DFT results

formula; space group; functional; result
NaGdO2; I41/amd; r2SCAN meta-GGA; "rms atomic displacement of sodium per Cartesian direction at 298 K 0.137 Å; rms atomic displacement of gadolinium per Cartesian direction at 298 K 0.068 Å; rms atomic displacement of oxygen per Cartesian direction at 298 K 0.083 Å"
iron(III) arsenate; P-1, #2; r2SCAN+U; "phonon contribution to the Helmholtz free energy (T = 50 K) 76 meV atom⁻¹; phonon contribution to the Helmholtz free energy (T = 100 K) 74 meV atom⁻¹; phonon contribution to the Helmholtz free energy (T = 200 K) 66 meV atom⁻¹; phonon contribution to the Helmholtz free energy (T = 298 K) 50 meV atom⁻¹; phonon contribution to the Helmholtz free energy (T = 600 K) -33 meV atom⁻¹; phonon contribution to the Helmholtz free energy (T = 1000 K) -196 meV atom⁻¹"